Simulation summary

At the DFT-r2SCAN level, a Zn atom (bonded to 4 O and 1 H; to 4 O without the defect; 1.94 Å from the defect) at an O vacancy holding one H (charge -1; as H on metal; the missing O was bonded to 1 In, 2 Ga and 1 Zn; nearest metals Zn at 1.6 Å, In at 2.0 Å, Ga at 2.3 Å, In at 3.2 Å and Ga at 3.4 Å) in InGaZnO<sub>4</sub> (amorphous, low density, 5.24 g/cm³) (remark: not checked against measurements; a learned potential made the glass; it may ionize in a larger cell; metals trap two of the electrons, and in HSE06 such forms are almost never as stable as charge +1; without the cell's charged background, about 0.2 eV higher per unit of positive charge; with the core hole its sign may differ) shows an initial-state Zn 1s binding-energy shift (relative to its element's mean in the defect-free film) of -0.10 eV and an initial-state Zn 1s binding-energy shift (relative to the same atom without the defect) of -0.37 eV.